{"formula": "Ag11AlTcO4(PO4)3", "sg": "P1", "xc": "HSE06", "calculated least direct gap [eV]": 1.69}
{"formula": "Ca4GeSeS4", "sg": "P2_1/m", "xc": "r2SCAN+rVV10", "density [g/cm³]": 3.20, "energy above competing phases [meV/atom]": 30, "cohesive energy [eV/atom]": 4.80}